A C atom (in CF; bonded to F, and to O and Al of the surface) of reacted CF2 (split into CF (on Al and O) and F (on Al)) on F/a-Al2O3 at 7.2 F atoms nm⁻² (at a coverage of 0.90/nm²) was studied in r²SCAN+rVV10 (remark: one small patch, and a learned potential made the glass; the surface is metastable, as it has a lower form; other products may be lower), where its r(C-F) equals 1.32 Å, its carbon–oxygen bond distance to the surface equals 1.23 Å, its carbon–aluminum bond distance to the surface equals 2.05 Å and its height above the topmost non-hydrogen atom of the adsorbate-free surface equals -1.2 Å.